DFT results

Lu6PdIn2 (No. 189) by LAK => calculated band gap 0.00 eV
V2Pd3Pt3 (No. 47), on the lattice of Nb2Pd3Pt3 by HSE => density of states within about 0.2 eV of the Fermi level 0.585 states/eV per atom, spin polarisation near the Fermi level 27.39 %, largest spin moment on one atom 2.033 μB
YScAl2N4 (R3m) by GGA-PBEsol (remark: doubtful: the gap is so narrow that the bands may be crossed or inverted) => calculated band gap 0.14 eV
ordered YTe0.5S0.5 (No. 194) by BEEF-vdW (remark: without LO-TO splitting) => top optical phonon 302 cm-1